{"formula": "P4RuSi4", "sg": "C2", "xc": "r2SCAN", "ρ [g/cm^3]": 3.70, "decomposition energy ΔEd (compound minus competing phases) [meV per atom]": 85, "energy of cohesion [eV atom⁻¹]": 4.60}